Task: estimate the r2SCAN+rVV10 result for MgBr2 in P-3m1, No. 164.
Answer: density 3.85 g/cm³, energy above competing phases -929 meV/atom and cohesive energy 3.30 eV/atom
Experimentally, MgBr2 (P-3m1) has a density of 3720 kg/m³ (298 K) and a cohesive energy of 3.12 eV per atom (heats of formation).

Task: estimate the r2SCAN+rVV10 result for AlN in F-43m, No. 216.
Answer: density 3.27 g/cm³, energy above competing phases 25 meV/atom and cohesive energy 5.92 eV/atom
Measurements on AlN (P63mc) find a cohesive energy of 5.76 eV per atom (heats of formation). Measurements on AlN (point group 6mm, P63mc) find a density of 3.26 g/cm³.

Q: What does hybrid DFT (HSE06) give for Sn2Ge2SeS3 in Pm, No. 6?
A: The calculated band gap is 1.13 eV.

Task: estimate the r2SCAN+D4 result for HfO(SeO3) in C2/c, No. 15.
Answer: lowest optical vibration 47 cm⁻¹, highest vibration at Γ, with the longitudinal shift 959 cm⁻¹, total width of the hyperbolic ranges 669 cm⁻¹ and lowest polar vibration 90 cm⁻¹

Task: estimate the DFT (r2SCAN) result for Ga15P5Se11 in Cm.
Answer: electronic permittivity by r2SCAN 7.95

Q: What does DFT (r2SCAN) give for BaRu2O8 in Fddd, No. 70?
A: The volume is 15.8 Å³ per atom.

Task: estimate the DFT (r2SCAN) result for NbMo6N4(20-3) in C2/m, No. 12.
Answer: surface energy 1.99 J/m²

Q: What does DD-RSH-CAM with spin-orbit coupling give for HgBe4I10 in C2/m, No. 12?
A: The calculated band gap is 4.02 eV.